Crystal & Symmetry & Theory & Remark & Ge₅SiC₂–Sn₅SiC₂ mixing energy (Pm endmembers as reference) [meV atom⁻¹] \\
\hline
ordered Sn₁.₅GeSi₀.₅C & Pm, No. 6 & PET-OMat-S (machine-learned potential) & doubtful: the cell and its end members may not have kept one structure & 51.97 \\
ordered Sn₂Ge₀.₅Si₀.₅C & Pm, No. 6 & PET-OMat-S (machine-learned potential) & doubtful: the cell and its end members may not have kept one structure & -24.41 \\